Simulation summary

formula & symmetry & theory & remark & result \\
\hline
VMn$_2$Co$_5$ & I4/mmm & r2SCAN + SOC & - & magnetocrystalline anisotropy constant -0.39 MJ/m³; magnetic anisotropy energy (MAE) -0.033 meV per magnetic atom; μ₀M_spin 1.87 T \\
NaCu2RuCl8 & P-1 & r2SCAN+rVV10 & - & average volume per atom 22 Å^3/atom \\
TbY3S6 & P21/m & HSE06 hybrid DFT & 4f levels left out & calculated direct band gap 1.95 eV \\
Rb$_3$DyBi$_2$Te$_6$ & C2/m & r2SCAN+rVV10 & - & CBM effective mass 0.45 m_0 \\
CuAt$_2$O$_6$ & P2$_1$ & r2SCAN+U & - & principal component of the electric field gradient at the copper site -18.4 ×10²¹ V/m²; η$_Q$(Cu) 0.07; absolute value of the nuclear quadrupole coupling constant of copper 97.7 MHz; highest ν$_{NQR}$(Cu) 48.9 MHz \\
MoCrRh$_2$ & I4/mmm & r2SCAN meta-GGA & metallic, and in good metals electrons carry most of the heat & B/G 1.87; P-wave velocity V$_P$ 6.09 km/s; transverse speed of sound 3.40 km/s; average sound speed v$_{avg}$ 3.79 km/s; Debye temperature 468 K; κ$_{min}$ 1.2 W/m-K \\
La$_4$Se$_7$S & P1 & r2SCAN+rVV10 & - & valence-band separation E$_{v1}$ − E$_{v2}$ 0.01 eV \\
Tl$_2$UNpS$_6$ & P2$_1$/c & r2SCAN+rVV10 & - & average volume per atom 26 Å^3/atom \\